Computed values

Formula, Space group, System, Method, Remark, Result
Cu (copper), No. 225, [100] compression with full transverse and shear relaxation, PBEsol, not checked against measurements, ideal compressive strength (first peak of the true stress) 3.93 GPa; engineering compressive strain at the peak stress 8.6 %
SiO₂ (silica), No. 152, "α-quartz-type, [101̄0] compressive loading, uniaxial stress conditions", r2SCAN, not checked against measurements, ideal compressive strength (first peak of the true stress) 26.4 GPa; engineering compressive strain at the peak stress 22 %; ratio of the ideal strength to the Young's modulus 0.348
Ge (germanium), No. 227, [100] compression with full transverse and shear relaxation, PBEsol, not checked against measurements, ideal compressive strength (first peak of the true stress) 7.49 GPa; engineering compressive strain at the peak stress 16 %
HfO₂ (hafnium oxide), No. 14, "baddeleyite cell with a < b < c and monoclinic angle 100°, compressed in the [100] direction, free to deform laterally and in shear", HSE06 on r2SCAN geometries, not checked against measurements, ideal compressive strength (estimated at r2SCAN's peak strain) 18.7 GPa
InP (indium phosphide), No. 216, [110] compression with full transverse and shear relaxation, HSE06 on r2SCAN geometries, "not checked against measurements; a rough estimate, from a coarse k-mesh; in r2SCAN an instability sets in before the peak", ideal compressive strength (estimated at r2SCAN's peak strain) 26.0 GPa
GaAs (gallium arsenide), No. 216, [110] compression with full transverse and shear relaxation, RPBE, not checked against measurements; in r2SCAN an instability sets in before the peak, ideal compressive strength (first peak of the true stress) 20.5 GPa; engineering compressive strain at the peak stress 16 %
LiTaO₃ (lithium tantalate), No. 161, "LiNbO₃-type, uniaxial compression along [101̄0], other stress components relaxed", HSE06 on r2SCAN geometries, not checked against measurements; in r2SCAN an instability sets in before the peak, ideal compressive strength (estimated at r2SCAN's peak strain) 56.5 GPa
SiC, P63mc, "4H polytype, in compression along [2-1-10], other stresses relaxed", RPBE, not checked against measurements; in r2SCAN an instability sets in before the peak, ideal compressive strength (first peak of the true stress) 127.8 GPa; engineering compressive strain at the peak stress 20 %
TaN (tantalum nitride), No. 187, "WC-type, uniaxial compression along [101̄0], other stress components relaxed", r2SCAN, not checked against measurements, ideal compressive strength (first peak of the true stress) 109.0 GPa; engineering compressive strain at the peak stress 16.6 %; ratio of the ideal strength to the Young's modulus 0.183
Ga₂O₃ (gallium oxide), No. 12, "prototype: β-Ga2O3, cell: b < c < a, beta = 104°, compression ∥ [100], other σij = 0", PBEsol, not checked against measurements, ideal compressive strength (first peak of the true stress) 7.72 GPa; engineering compressive strain at the peak stress 8.5 %
Co (cobalt), No. 194, [0001] compression with full transverse and shear relaxation, RPBE, not checked against measurements, ideal compressive strength (first peak of the true stress) 45.2 GPa; engineering compressive strain at the peak stress 14 %
Si, Fd-3m, "in compression along [110], other stresses relaxed", PBEsol, not checked against measurements, ideal compressive strength (first peak of the true stress) 18.6 GPa; engineering compressive strain at the peak stress 13 %
Rh (rhodium), No. 225, [111] compression with full transverse and shear relaxation, RPBE, not checked against measurements; in r2SCAN an instability sets in before the peak, ideal compressive strength (first peak of the true stress) 68.2 GPa; engineering compressive strain at the peak stress 15 %
GaN (gallium nitride), No. 186, "wurtzite phase, under uniaxial compressive stress in the [0001] direction", PBEsol, not checked against measurements, ideal compressive strength (first peak of the true stress) 30.9 GPa; engineering compressive strain at the peak stress 12 %
RuAl (ruthenium aluminide), No. 221, [110] compression with full transverse and shear relaxation, r2SCAN, "not checked against measurements; run without spin, though a magnetic state lies lower at the highest stress; in r2SCAN an instability sets in before the peak", ideal compressive strength (first peak of the true stress) 37.5 GPa; engineering compressive strain at the peak stress 14 %; ratio of the ideal strength to the Young's modulus 0.123
NiAl, Pm-3m, "in compression along [110], other stresses relaxed", r2SCAN, not checked against measurements, ideal compressive strength (first peak of the true stress) 17.0 GPa; engineering compressive strain at the peak stress 12 %; ratio of the ideal strength to the Young's modulus 0.076